## Au₂PdZn₂ (#166)
r2SCAN+SOC results
density of electronic states g(E) within roughly 0.2 eV on either side of the Fermi level: 0.218 states/eV per atom